Simulation summary

Task: estimate the r²SCAN result for C on O's site next to interstitial H in monoclinic HfO2 in P21/c (on the O site with 3 Hf neighbours at a mean 2.08 Å, net spin 1 μB at charge +2 and 0 μB at charge +1) (remark: it has rearranged away from the named sites; one charge is never the lowest (negative U); such energies were too low in their lab check).
Answer: vertical emission energy if radiative (electron capture at charge +2) 1.79 eV and vertical photoionization energy (electron release from charge +1) 3.93 eV

Task: estimate the DD-r²SCAN result for Re substituting for Ga (ReGa) in GaN (net spin 1 μB at charge +1 and 0 μB at charge 0) (remark: such values missed their lab check).
Answer: vertical emission energy if radiative (electron capture at charge +1) 0.06 eV, vertical photoionization energy (electron release from charge 0) 1.10 eV, vertical emission energy if radiative (hole capture at charge 0) 2.59 eV and vertical photoionization energy (hole release from charge +1) 3.63 eV

Q: What does HSE06 give for Al on Si's site in α-quartz SiO2 in P3221 (net spin 1 μB at charge 0 and 0 μB at charge -1) (remark: such energies were too low in their lab check)?
A: The vertical emission energy if radiative (electron capture at charge 0) is 5.18 eV, the vertical photoionization energy (electron release from charge -1) is 7.25 eV, the vertical emission energy if radiative (hole capture at charge -1) is 0.57 eV and the vertical photoionization energy (hole release from charge 0) is 2.64 eV.

Task: estimate the HSE06 result for Mg on a lattice site (MgSi) in Si (net spin 1 μB at charge -1 and 0 μB at charge -2) (remark: such energies were too low in their lab check).
Answer: vertical emission energy if radiative (electron capture at charge -1) 0.19 eV, vertical photoionization energy (electron release from charge -2) 0.50 eV, vertical emission energy if radiative (hole capture at charge -2) 0.63 eV and vertical photoionization energy (hole release from charge -1) 0.95 eV

Q: What does r²SCAN give for Mo substituting for Zr (MoZr) in baddeleyite (ZrO2) (net spin 0 μB at charge +2 and 1 μB at charge +1) (remark: the host also self-traps holes; such energies were too low in their lab check)?
A: The vertical emission energy if radiative (hole capture at charge +1) is 0.81 eV and the vertical photoionization energy (hole release from charge +2) is 2.46 eV.

Task: estimate the HISS result for Re substituting for Ga (ReGa) in monoclinic ZnGaInO4 in P2/m, No. 10 (with its cations ordered, net spin 0 μB at charge +4 and 1 μB at charge +3) (remark: an unsure charge correction; such values missed their lab check).
Answer: vertical emission energy if radiative (electron capture at charge +4) 1.97 eV and vertical photoionization energy (hole release from charge +4) 2.07 eV

Task: estimate the r²SCAN result for an Ir interstitial (Ir_i) in alpha-Al2O3 (net spin 0 μB at charge +1 and 1 μB at charge 0) (remark: one charge is never the lowest (negative U); such energies were too low in their lab check).
Answer: vertical emission energy if radiative (electron capture at charge +1) 0.50 eV, vertical photoionization energy (electron release from charge 0) 4.55 eV, vertical emission energy if radiative (hole capture at charge 0) 2.60 eV and vertical photoionization energy (hole release from charge +1) 6.65 eV

Q: What does HSE06 give for interstitial Fe in 4H-SiC in P63mc (net spin 2 μB at charge 0 and 1 μB at charge -1) (remark: such energies were too low in their lab check)?
A: The vertical emission energy if radiative (electron capture at charge 0) is 0.06 eV, the vertical photoionization energy (electron release from charge -1) is 0.94 eV, the vertical emission energy if radiative (hole capture at charge -1) is 2.20 eV and the vertical photoionization energy (hole release from charge 0) is 3.08 eV.

Q: What does r²SCAN give for Re substituting for Si (ReSi) in beta-Si3N4 (net spin 1 μB at charge -4 and 2 μB at charge -5, in a metastable form at charge -4) (remark: one charge is never the lowest (negative U); a lower electronic state was found; an unsure charge correction; such energies were too low in their lab check)?
A: The vertical emission energy if radiative (electron capture at charge -4) is 0.49 eV, the vertical photoionization energy (electron release from charge -5) is 1.74 eV, the vertical emission energy if radiative (hole capture at charge -5) is 3.25 eV and the vertical photoionization energy (hole release from charge -4) is 4.50 eV.

Q: What does DD-r²SCAN give for Te substituting for O (TeO) in beta-Ga2O3 (on the O site with 3 Ga neighbours at a mean 1.91 Å, net spin 1 μB at charge +5 and 0 μB at charge +4) (remark: it has rearranged away from the named sites; one charge is never the lowest (negative U); the same atoms are lower as another defect; an unsure charge correction; the host also self-traps holes; such values missed their lab check)?
A: The vertical emission energy if radiative (hole capture at charge +4) is 0.39 eV and the vertical photoionization energy (hole release from charge +5) is 3.16 eV.